Calculated properties

crystal; symmetry; case; functional; result
LuCuSn; P63mc; r2SCAN structure; LAK; average Fermi velocity 6.54 ×10⁵ m/s
zinc-blende aluminium phosphide; F-43m, No. 216; Na_Al center; r2SCAN meta-GGA; "nearest-neighbour Na–P distance, charge state -1 2.58 Å; displacement of Na from the lattice site in charge state -1 0.23 Å"